With rev-vdW-DF2, we obtain for the reaction SiHN(C(CH3)(NCH3))(CH3)* → Me-amd* + SiH* on Co/Si-terminated CoSi2(110) (Me-amd: N,N'-dimethylacetamidinate) (remark: the barrier may be too low, as DFT didn't follow the whole path; an earlier saddle may be higher) a N-Si distance in the transition state (breaking bond) of 2.31 Å, a magnitude of the transition state's imaginary frequency (rigid slab) of 41 cm-1, a net Bader charge on the adsorbate in the transition state of -0.42 e and a zero-point correction to the forward barrier of -0.01 eV.
Calculations on the reaction SiN(CH2CH(CH3)(O))(CH3)2* → dmap* + Si* on Ni(111) (dmap: 1-dimethylamino-2-propoxide) with rev-vdW-DF2 yield a N-Si distance in the transition state (breaking bond) of 3.06 Å, a magnitude of the transition state's imaginary frequency (rigid slab) of 88 cm-1, a net Bader charge on the adsorbate in the transition state of 0.06 e and a zero-point correction to the forward barrier of -0.06 eV.
With rev-vdW-DF2, we obtain for the dissociation of adsorbed SiH3N(C(CH3)(NCH(CH3)2))(CH(CH3)2) into adsorbed iPr-amd and adsorbed SiH3 on the Ni/Si-terminated NiSi(010) surface (axes b < a < c) (iPr-amd: N,N'-diisopropylacetamidinate) (remark: the surface itself rearranges; the barrier may be too low, as DFT didn't follow the whole path) a N-Si distance in the transition state (breaking bond) of 2.51 Å, a magnitude of the transition state's imaginary frequency (rigid slab) of 109 cm-1, a net Bader charge on the adsorbate in the transition state of -0.55 e and a zero-point correction to the forward barrier of -0.07 eV.